According to CCSD(T)//PBE0-D3(BJ), the gas-phase reaction HfCl3(OAc) → HfCl3 + OAc (remark: not checked against measurements; the program warned about an electronic state) has a bond-breaking enthalpy at 298 K of 557.0 kJ/mol.